Simulation summary

crystal & method & remark & energy change of the surface reaction, each species adsorbed on its own [eV] \\
\hline
surface reaction CH$_3$OH_ads → CH$_3$_ads + OH_ads over Ru(10$\bar{1}$5) & r2SCAN+rVV10//rev-vdW-DF2 & not checked against measurements & -1.49 \\